{"compound": "ScTe2", "space_group": "Immm", "method": "r2SCAN", "(1/ρ)(dρ/dT) at room temperature [% per K]": 0.35, "77 K resistivity [μΩ-cm]": 7.9, "8 nm wire resistivity at room temperature along the best of three axes [μΩ-cm]": 19, "current-weighted average electron MFP ⟨ℓ⟩ at room temperature [nm]": 5.9, "Drude relaxation time at room temperature [fs]": 7.4, "electronic part of the thermal conductivity at room temperature derived from the electrical resistivity via the W–F law [W/(m·K)]": 18}
{"compound": "Heusler Co2ZrSn", "space_group": "Fm-3m", "method": "r2SCAN", "main Raman peak position [cm⁻¹]": 192}